{"formula": "CsMg₃CdAs₃", "sg": "Pmm2", "case": "neutral Cd vacancy (V_Cd), 32-atom supercell, elemental reference states", "xc": "r2SCAN", "energy of formation [eV]": 2.31}